Calculated properties

Formula & Space group & Case & Functional & Result \\
\hline
Ti$_{3}$Sn & Pmmn, orthorhombic & - & r2SCAN+D3(BJ)+SOC & V/N 17.5 Å³ per atom \\
CaPd$_{2}$AsP$_{3}$ & Imm2, orthorhombic & (001)-plane biaxial strain: +2.4% & PBEsol & lowest optical-branch frequency at the BZ center (negative for an imaginary mode) 16.78 1/cm \\